DFT results

- loss of one F atom from adsorbed HfHF to the Hf/N-terminated HfN(100) surface, leaving HfH* and F*: rev-vdW-DF2 Hf–F distance in the transition state, breaking bond 3.45 Å, modulus of the imaginary harmonic frequency of the transition structure on a rigid slab 111 cm-1, net Bader charge of the adsorbate at the transition state -0.78 e, ZPE(TS) − ZPE(reactant state) -0.01 eV